orthorhombic NbAg₂KSe₄ in Ama2 by r2SCAN+rVV10 → mean electron effective mass 1.60 m_e
monoclinic Mo₈Ta₃ in C2/m by r2SCAN meta-GGA → permittivity at 633 nm (ε1) -2.2, permittivity at 633 nm (ε2) 28
cubic ZnPdMg₆Ba₂ in Fm3̄m by r2SCAN meta-GGA → reflectance (450 nm) 57 %, reflectance (550 nm) 53 %, reflectance (633 nm) 53 %, reflectance (650 nm) 53 %
orthorhombic Am₂Ra₃O₅Te in Pmmm by r2SCAN meta-GGA → nearest neighbours (Am–O) 2.20 Å, nearest neighbours (Ra–O) 2.77 Å, nearest neighbours (Ra–Te) 3.78 Å
tetragonal Cd₄AsTe₂I in I4̄2m by r2SCAN+rVV10 → volume 33.9 Å³/atom
β-Na₂PO₃F by r2SCAN meta-GGA → electron density of states mass 0.53 m_e, effective density of conduction states at 300 K 9.8e+18 per cm³, distance to the next conduction band 0.24 eV, hole mass 29 m_e, hole density of states mass 22 m_e, effective density of valence states at 300 K 2.6e+21 per cm³
hexagonal CoZr₅Sb₃ in P6₃/mcm by r2SCAN meta-GGA → formation energy -0.73 eV/atom
FrNaAg2Po2 in P-3m1 by r2SCAN+rVV10 → mean Bader basin volume (Fr) 46.1 Å³, mean Bader basin volume (Na) 9.4 Å³, mean Bader basin volume (Ag) 26.2 Å³, mean Bader basin volume (Po) 44.5 Å³
tetragonal Pt₄Rh₃Ni in I4/mmm by r2SCAN meta-GGA → sizes of spin moments (with spin-orbit coupling, Ni) 1.02 μB, sizes of spin moments (with spin-orbit coupling, Pt) 0.30 μB, net spin moment (with spin-orbit coupling) 4.09 μB per formula unit
tetragonal MnLaAs₂ in I4/mmm by r2SCAN meta-GGA → mean Bader charge (La) 1.57 e, mean Bader charge (Mn) 0.67 e, mean Bader charge (As) -1.12 e
Mn3FeS4 in P-43m by r2SCAN meta-GGA → other spins edge below the valence band top 0.77 eV, other spins edge above the conduction band bottom 0.83 eV
tetragonal TiCrBiO₆ in P4₂nm by r2SCAN+U → electrons per atom (filled shells, Ti 3d) 1.8, band centre from the valence band top (filled shells, Ti 3d) -4.09 eV, electrons per atom (filled shells, O 2p) 4.9, band centre from the valence band top (filled shells, O 2p) -3.32 eV
monoclinic Bi₂Pt₆P in C2/m by r2SCAN meta-GGA → electrons per atom (filled shells, P 3p) 3.4, band centre from the Fermi level (filled shells, P 3p) -5.94 eV
monoclinic IrPt₂S₆ in C2/m by r2SCAN+rVV10 → unscreened plasma energy of free electrons 1.78 eV, least unscreened plasma energy over polarisations 1.13 eV, lowest plasmon 21.95 eV, sunlight absorbed by an opaque piece 64 %, daylight through a 10 nm film 38 %, width of hyperbolic range 0.00 eV
tetragonal HgRbI in P4/nmm by r2SCAN+rVV10 shifted to the HSE06 gap → theoretical onset above band gap 1.01 eV, onset of direct absorption at 10 per μm 2.93 eV, direct absorption at 589 nm 0.00 per μm, efficiency of an ideal solar cell 0.5 μm thick by direct absorption 3.8 %
C13H18O2 in P-1 by r2SCAN+rVV10 → mean Bader charge (C) 0.15 e, mean Bader charge (H) 0.02 e, mean Bader charge (O) -1.19 e